{"compound": "GeBiSbS4", "space_group": "I-4m2", "system": "at 2 GPa", "method": "GGA-PBEsol", "lattice constant a [Å]": 5.435, "lattice constant c [Å]": 10.63, "density [g/cm³]": 5.624, "mean distance to the nearest neighbour [Å]": 2.673, "shortest distance from Bi to its first shell of neighbours [Å]": 2.718, "longest distance from Bi to its first shell of neighbours [Å]": 2.769}
{"compound": "alpha-cristobalite-like CO2", "method": "DFT-LDA", "shear modulus (Hill average) [GPa]": 146.6, "Young's modulus (Hill average) [GPa]": 329.0, "elastic constant C11 [GPa]": 374.4, "elastic constant C12 [GPa]": 32.23, "elastic constant C13 [GPa]": 70.56, "elastic constant C33 [GPa]": 230.6, "experimental value": "CO2 (solid, Pa-3): Young's modulus = 13.12 GPa (80 K)"}